Crystal & Case & Theory & Remark & Energy of the proposed path's top less that on the clean surface, both relative to the gas [eV] \\
\hline
the reaction Ti(N(CH3)2)2Cl2* → Ti(CH3NCH2)(N(CH3)2)Cl2* + H* on Al-terminated γ-TiAl(110) precovered with 3.7 N(CH3)2 per nm² & 1.37 nm² cell & rev-vdW-DF2 & this method missed its lab check on clean surfaces' barriers; the program warned about an electronic state; no saddle was found on the path; it binds differently on the clean surface & 2.08 \\
reaction CoCp(CO)2* → CoCp(CO)* + CO* on Co/Si-terminated CoSi(100) precovered with 20.5 Co per nm² & 1.56 nm² cell & rev-vdW-DF2 & this method missed its lab check on clean surfaces' barriers; no saddle was found on the path; it binds differently on the clean surface & -1.34 \\
reaction IrCp(CO)2* → Ir(CO)2* + (Cp)* on Ir(211) precovered with 7.7 O per nm² & 1.82 nm² cell & optB88-vdW//rev-vdW-DF2 & the same calculation in rev-vdW-DF2 missed its lab check on clean surfaces' barriers; the barrier may be too high, as the path starts above the reactants' lowest state; no saddle was found on the path; the clean surface's value is doubtful & 3.07 \\
the reaction Al(CH3)2Cl* → Al(CH3)2* + Cl* on Al/Ir-terminated IrAl(110) precovered with 7.8 Cl per nm² & 1.02 nm² cell & RPBE//rev-vdW-DF2 & the layer rearranges into a higher form than its reference, and a lower one may exist; no saddle was found on the path; the clean surface's value is doubtful & 4.38 \\